Computed values

1. an extra Zr atom in amorphous TaN, relaxed from the largest voids, mean over sites: r2SCAN (remark: this method missed its lab check; a learned potential made the glass; an estimate, as the glass settled further at some sites; single hops understate the barrier to diffusion) solution energy at the saddle point of the lowest-barrier hop, relative to bulk Zr 1.56 eV
2. gaseous ZrCl3(hfac), name: trichloro(hexafluoroacetylacetonato)zirconium: G0W0@ωB97X-D3(BJ)//ωB97X-D3(BJ) (remark: not checked against measurements) negative of the energy of occupied level 19 relative to vacuum, counted from the highest, degenerate levels grouped 18.4 eV, negative of the energy of occupied level 20 relative to vacuum, counted from the highest, degenerate levels grouped 19.5 eV, negative of the energy of occupied level 21 relative to vacuum, counted from the highest, degenerate levels grouped 19.5 eV, negative of the energy of occupied level 22 relative to vacuum, counted from the highest, degenerate levels grouped 21.2 eV, negative of the energy of occupied level 23 relative to vacuum, counted from the highest, degenerate levels grouped 21.9 eV, negative of the energy of occupied level 24 relative to vacuum, counted from the highest, degenerate levels grouped 22.9 eV